With DFT-HSE06, we obtain for Mg substituting for Se in free-standing monolayer 2H-WSe2 a q at EF = E_VBM + Eg/2 of 0.00 e, a highest stable charge state of 1 e and a lowest stable charge state of -1 e.

With DFT-HSE06, we obtain for the Cl_Se–V_Se complex with the vacancy across the layer in free-standing monolayer 2H-MoSe2 a q at EF = E_VBM + Eg/2 of 0.00 e, a highest stable charge state of 1 e and a lowest stable charge state of -1 e.

With dielectric-dependent range-separated hybrid r2SCAN, we obtain for a neighbouring pair of N_Te substitutions in the same Te sublayer of a free-standing 2H-MoTe2 monolayer (remark: a charge is only barely stable) a q at EF = E_VBM + Eg/2 of 0.00 e, a highest stable charge state of 1 e and a lowest stable charge state of -2 e.